Computed values

| crystal | system | functional | remark | result |
|---|---|---|---|---|
| amorphous In-Zn mixed oxide with a molar In-to-Zn ratio of 2:1 | O atom (neighbours Zn at 2.05 Å (which has 5 O), In at 2.07 Å (5 O), In at 2.20 Å (5 O), In at 2.38 Å (6 O); 3.78 Å from the defect) at an O vacancy (charge 0; the missing O was bonded to 3 In and 1 Zn; nearest metals Zn at 1.8 Å, In at 1.8 Å, In at 2.5 Å, In at 2.7 Å and Zn at 3.8 Å) | r2SCAN ΔSCF | not checked against measurements; a learned potential made the glass | O 1s core-level binding energy shift relative to the O average in the defect-free film 0.15 eV |
| amorphous indium gallium zinc oxide with an atomic ratio of In:Ga:Zn = 1:1:4 | O atom (neighbours Ga at 1.94 Å (which has 4 O), Ga at 1.94 Å (4 O), Zn at 2.06 Å (4 O), In at 2.25 Å (5 O); 3.15 Å from the defect) at an O vacancy holding two H (charge 0; as two H on metals; the missing O was bonded to 2 In and 2 Zn; nearest metals In at 2.0 Å, Zn at 2.1 Å, Zn at 2.2 Å, In at 2.9 Å and Ga at 3.1 Å) | HSE06 ΔSCF on r2SCAN geometries | not checked against measurements; a learned potential made the glass | O 1s core-level binding energy shift relative to the O average in the defect-free film 0.63 eV |
| clean monoclinic ZrO₂(1̄11) slab | O atom (in C9H21O3Ti; bonded to C and Ti, and to Zr of the surface; one of 2 alike) of reacted Ti(OiPr)4 (split into C9H21O3Ti (on O and Zr) and C3H7O (on Zr)), coverage = 0.56/nm2 | r2SCAN ΔSCF on r2SCAN+rVV10 geometries | not checked against measurements; other products may be lower | O 1s XPS binding-energy shift w.r.t. O bonded to C and Ti in gas-phase Ti[OCH(CH3)2]4 0.37 eV; initial-state part of the O 1s shift (relative to O bonded to C and Ti in gaseous Ti(OiPr)4) 1.49 eV; final-state (screening) part of the O 1s shift (relative to O bonded to C and Ti in gaseous Ti(OiPr)4) -1.12 eV |
| amorphous HfO₂ capacitor with TiN(001) electrodes | O atom (bonded to 3 Hf at 1.97 to 2.28 Å; 2.5 Å from the defect's centre; 4.2 Å into the amorphous HfO2 from the electrode's outer plane) at an O vacancy (2.2 Å into the amorphous HfO2 from the electrode's outer plane) in a stack | LAK ΔSCF on r2SCAN geometries | atoms' shifts narrowly missed their lab check; one small model of the interface; the stack has a lower, rebuilt form; includes a wider rearrangement of the stack; atoms move off their sites; the shift's zero is unsure by a few tenths of an eV | O 1s BE shift (reference: mean peak position in defect-free amorphous HfO₂, 3–5.5 Å from the metal) 0.45 eV |